First-principles data

- O4ScW (Cmmm): HSE06 hybrid DFT (remark: doubtful: it includes the strain energy of another functional's geometry) formation energy per atom -2.67 eV per atom
- Al4CoPt3 (R3): HSE06 hybrid DFT formation energy per atom -0.94 eV per atom